With r2SCAN meta-GGA, we obtain for silver selenite [P2_1/c, no. 14] a bulk modulus B of 46 GPa. Calculations on Sn-119 Mossbauer data on K2SnCl2F4 [I4/mmm, no. 139] with r2SCAN meta-GGA yield a Sn isomer shift relative to CaSnO3 or SnO2 of 0.03 mm/s, a quadrupolar splitting for Sn of -0.30 mm/s, a V_zz(Sn) of 3.66 ×10²¹ V/m² and an asymmetry parameter of the electric field gradient at Sn of 0.00. Calculations on SrPdPt2Ga4 intermetallic [R-3m, no. 166] with r2SCAN meta-GGA yield a single-crystal elastic constant C11 of 172 GPa, a single-crystal elastic constant C12 of 83.3 GPa, a single-crystal elastic constant C13 of 45.9 GPa, a single-crystal elastic constant C33 of 108 GPa, a single-crystal elastic constant C44 of 35.6 GPa and a single-crystal elastic constant C14 of -24.2 GPa. With r2SCAN meta-GGA, we obtain for phenakite-type lithium tetrafluoroberyllate a V_zz(Be) of 0.041 ×10²¹ V/m², an asymmetry parameter of the electric field gradient at Be of 0.96, a magnitude of C_Q(Be) of 0.052 MHz and a frequency of the uppermost Be NQR line of 0.030 MHz. Calculations on Nb3V2W2 intermetallic [C2/m, no. 12] with r2SCAN meta-GGA yield an intensity reflection coefficient at 450 nm of 56 %, an intensity reflection coefficient at 550 nm of 57 %, an intensity reflection coefficient at 633 nm of 60 % and an intensity reflection coefficient at 650 nm of 60 %. With r2SCAN+rVV10, we obtain for Ba3Ni2Sb4 (barium nickel antimonide) [C2/m, no. 12] a single-crystal elastic constant C44 of 24.6 GPa, a single-crystal elastic constant C55 of 20.4 GPa, a single-crystal elastic constant C66 of 18.9 GPa, a single-crystal elastic constant C15 of 9.1 GPa, a single-crystal elastic constant C25 of 6.5 GPa and a single-crystal elastic constant C35 of 12.6 GPa. With r2SCAN+rVV10, we obtain for Ni3GaTe2 (nickel gallium telluride) [P6_3/mmc, no. 194] an imaginary part of the interband dielectric function at 3 eV of 8.2 and an imaginary part of the interband dielectric function at 5 eV of 7.3. Calculations on DyMn12 intermetallic [I-4m2, no. 119] with r2SCAN meta-GGA yield a CIELAB lightness L* of 74, an a* value of 2, a CIELAB b* (+ yellow, − blue) of 0.00 and a C*_ab of 2. With r2SCAN meta-GGA, we obtain for NbGaAl2 intermetallic [I-4m2, no. 119] an intraband plasma frequency of 1.37 eV, an rms band velocity at the Fermi level of 2.61 ×10⁵ m/s, a product of electrical resistivity ρ and carrier mean free path λ of 80.0 ×10⁻¹⁶ Ω m², a lowest Drude plasma frequency of 1.00 eV, a largest principal value of ω_p of 1.90 eV and a resistivity × MFP along the best axis of 44.4 ×10⁻¹⁶ Ω m². Calculations on VFe2Pt8 intermetallic [C2/m, no. 12] with r2SCAN meta-GGA yield a density of states at the Fermi energy of 0.76 per eV per atom. Calculations on Cu3Ge [P63/mmc] with r2SCAN meta-GGA yield a single-crystal elastic constant C11 of 209 GPa, a single-crystal elastic constant C12 of 111 GPa, a single-crystal elastic constant C13 of 111 GPa, a single-crystal elastic constant C33 of 219 GPa and a single-crystal elastic constant C44 of 47.8 GPa. Calculations on Ca2Pt3Ge4 (calcium platinum germanide) [Cmce, no. 64] with r2SCAN meta-GGA yield an intensity reflection coefficient at 450 nm of 50 %, an intensity reflection coefficient at 550 nm of 56 %, an intensity reflection coefficient at 633 nm of 58 % and an intensity reflection coefficient at 650 nm of 58 %. With r2SCAN+rVV10, we obtain for Y3ZrSb4 (yttrium zirconium antimonide) [P2/c, no. 13] a resistivity–mean free path product along the worst axis of 29.0 ×10⁻¹⁶ Ω m². With r2SCAN+rVV10, we obtain for C10H16ClN [P21] a chlorine 3p occupation number per atom of 5.7 and an occupied Cl 3p band center relative to the valence band maximum of -0.61 eV. With r2SCAN meta-GGA, we obtain for BaSr6Ca3 [P-1] a formation enthalpy of 0.02 eV per atom. Calculations on Y3TiO5(OH)3 [P2_1/m, no. 11] with r2SCAN meta-GGA yield a formation enthalpy of -2.99 eV per atom. Calculations on ZrNi2Ge2 [I4/mmm] with HSE06 hybrid DFT yield a calculated energy gap of 0.00 eV. Calculations on NbS2I2 [C2/m, no. 12] with HSE06 hybrid DFT yield a calculated minimum direct energy gap of 2.29 eV, a calculated E_gap with SO coupling of 2.13 eV and a calculated spin-orbit-corrected direct band-gap energy of 2.25 eV. With HSE06 hybrid DFT, we obtain for BiNiO(AsO4) [P-1, no. 2] a calculated minimum direct energy gap of 4.40 eV and a calculated E_gap with SO coupling of 4.18 eV. Calculations on RbErO2 (rubidium erbium oxide) [R-3m, no. 166] with r2SCAN meta-GGA yield a bulk modulus B of 93 GPa. With r2SCAN+rVV10 shifted to the HSE06 gap, we obtain for K2AuSbCl6 [P1, no. 1] a refractive index at 589 nm at 16° to the c axis of 1.88, a n(589 nm) at 44° from the b axis of 1.94 and a RI at 589 nm (vibration direction 43° from a) of 2.01. With r2SCAN+rVV10 shifted to the HSE06 gap, we obtain for Tl3Er3ZrSe8 (thallium erbium zirconium selenide) [R-3m, no. 166] a refractive index for 589 nm light polarised normal to the c axis of 3.13 and a c-axis refractive index at 589 nm of 3.19. Calculations on CeVAsO [P4/nmm] with r2SCAN meta-GGA yield an average volume per atom of 17.1 Å³ per atom. Calculations on Mn3Pd12Sn intermetallic [P4/mmm, no. 123] with r2SCAN meta-GGA yield an average volume per atom of 15.2 Å³ per atom.